Calculated properties

Compound	Symmetry	System	Theory	Remark	E<sub>f</sub> [eV]
Sr3Au4Al2	C2/m	neutral Sr interstitial, 27-atom cell, from the pure elements	BEEF-vdW	doubtful: it includes the strain energy of another functional's geometry	2.11
V2O5	Cc	neutral O vacancy (site 3 of 5), 28-atom cell, V-rich	HSE06	doubtful: it includes the strain energy of another functional's geometry	-0.94
RuAgKCl<sub>6</sub>	#149	neutral K<sub>i</sub> center, 27-atom supercell, referenced to the pure elements	PBEsol	-	-2.96
CoTi<sub>6</sub>Sb<sub>2</sub>	#189	neutral Sb<sub>Ti</sub> center (14-fold site), 27-atom supercell, referenced to the pure elements	HSE06	doubtful: it includes the strain energy of another functional's geometry	0.42
WK<sub>3</sub>S<sub>4</sub>	#217	neutral v<sub>K</sub> center, 32-atom supercell, referenced to the pure elements	r2SCAN+SOC	-	1.11
MnAu7	I4/mmm	neutral Au vacancy (site 2 of 3), 32-atom cell, Au-rich	PBEsol	-	0.75
Nb3VRu4	P4/mmm	neutral V vacancy, 32-atom cell, from the pure elements	TM	doubtful: it includes the strain energy of another functional's geometry	2.57
Au<sub>2</sub>Pd<sub>7</sub>	#162	neutral Au<sub>Pd</sub> center (next to 2 Au and 10 Pd), 27-atom host supercell, Au-rich regime	HSE06	doubtful: it includes the strain energy of another functional's geometry	-0.33
Ti<sub>4</sub>C<sub>3</sub>O	#65	neutral v<sub>O</sub> center, 32-atom supercell, referenced to the pure elements	r2SCAN	-	5.18
CdPb<sub>2</sub>S<sub>3</sub>	#164	neutral v<sub>Cd</sub> center, 24-atom supercell, referenced to the pure elements	HSE06	doubtful: it includes the strain energy of another functional's geometry	2.71
ordered Ta<sub>0.5</sub>Nb<sub>0.5</sub>MoS<sub>4</sub>	#25	neutral Ta<sub>Mo</sub> center (site 2 of 2), 24-atom supercell, referenced to the pure elements	OFR2	doubtful: it includes the strain energy of another functional's geometry	-0.78
BiMg<sub>8</sub>	#139	neutral v<sub>Bi</sub> center, 72-atom host supercell, Mg-rich regime	r2SCAN	-	1.38
BiInAu<sub>4</sub>Sb<sub>2</sub>	#139	neutral v<sub>Sb</sub> center, 32-atom supercell, referenced to the pure elements	LDA	doubtful: it includes the strain energy of another functional's geometry	1.21
TaK<sub>7</sub>As<sub>4</sub>	#31	neutral v<sub>K</sub> center (9-fold site), 24-atom supercell, referenced to the pure elements	PET-OMat-S (machine-learned potential)	-	0.73
Pd<sub>3</sub>Zr<sub>2</sub>Te<sub>10</sub>	#2	neutral Pd<sub>Te</sub> center (site 1 of 5), 30-atom supercell, referenced to the pure elements	HSE06	doubtful: it includes the strain energy of another functional's geometry	0.30
SnHgRbCs	#38	neutral Cs<sub>Rb</sub> center, 32-atom supercell, referenced to the pure elements	r2SCAN+D3(BJ)	doubtful: it includes the strain energy of another functional's geometry	-0.11